Si(111), with one H on each top Si atom, etch step (*Si)3SiCl + Cl2(g) → (*Si)2SiCl2 + *SiCl (Cl2 breaking the Si-Si back bond), 1.15 nm² cell by transition-state theory on HSE06-D3(BJ)//r2SCAN+rVV10 with a ωB97M-V cluster correction (remark: r2SCAN+rVV10 missed its lab check on barriers; a lower path may exist) → base-10 logarithm of the forward rate per unoccupied site in s⁻¹, from the gas at 1 Torr, 25 °C -19.5, base-10 logarithm of the forward rate per unoccupied site in s⁻¹, from the gas at 1 Torr, 250 °C -10.1, base-10 logarithm of the forward rate per unoccupied site in s⁻¹, from the gas at 1 Torr, 600 °C -4.9, common logarithm of the elementary-step rate constant in s⁻¹ at 25 °C, referenced to the adsorbed state -13.1, common logarithm of the elementary-step rate constant in s⁻¹ at 250 °C, referenced to the adsorbed state -2.3
α-cristobalite SiO2(101) slab terminated by 4.9 single Si–OH groups per nm² of surface, etch step (*O)3Si(OCH3) + H2O(g) → (*O)2Si(OCH3)(OH) + *OH (H2O breaking the Si-O back bond), 1.63 nm² cell by transition-state theory on HSE06-D3(BJ)//r2SCAN+rVV10 (remark: r2SCAN+rVV10 missed its lab check on barriers) → log10 of the forward rate per vacant site (s⁻¹) from the gas at a reactant partial pressure of 1 Torr and 25 °C -18.5, log10 of the forward rate per vacant site (s⁻¹) from the gas at a reactant partial pressure of 1 Torr and 250 °C -9.8, log10 of the forward rate per vacant site (s⁻¹) from the gas at a reactant partial pressure of 1 Torr and 600 °C -5.1, decadic logarithm of the barrier-crossing rate constant in s⁻¹ from the adsorbed state at 25 °C -18.1, decadic logarithm of the barrier-crossing rate constant in s⁻¹ from the adsorbed state at 250 °C -5.1, decadic logarithm of the barrier-crossing rate constant in s⁻¹ from the adsorbed state at 600 °C 1.9